Crystal, Space group, System, Method, Volume [Å³/atom]
ordered InTe0.5Se0.25S0.25, Fmm2, at p = 1 GPa, GGA-PBEsol, 26.9
ordered In0.75Al0.25P, I-43m, -, GGA-PBEsol, 19.2